r²SCAN+rVV10 run on orthorhombic zinc silicon nitride (Pna21, orthorhombic), (210)-oriented surface (remark: may be polar) finished: surface energy = 2.56 J/m2
r2SCAN run on CaTh2Ge2 (P4/mbm, tetragonal), (210)-oriented surface finished: surface energy = 1.14 J/m2
r²SCAN+rVV10 run on In3GaN4 (Cm, monoclinic), (11-1)-oriented surface finished: surface energy = 1.64 J/m2
r²SCAN+D4 run on GeSiSe3 (C2/m, monoclinic), (201)-oriented surface finished: surface energy = 0.24 J/m2
r2SCAN run on ScNiRh2B (P4/mmm, tetragonal), (111)-oriented surface, non-spin-polarized finished: surface energy = 2.29 J/m2
r2SCAN run on tetragonal PWO, (213)-oriented surface finished: surface energy = 0.35 J/m2
r²SCAN+rVV10 run on lead(II) sulfide (Pnma, orthorhombic), (211)-oriented surface (remark: perhaps lowered by a distortion) finished: surface energy = 0.38 J/m2
r²SCAN+rVV10 run on Zn2InS4 (R-3m, rhombohedral), (01-12)-oriented surface finished: surface energy = 0.34 J/m2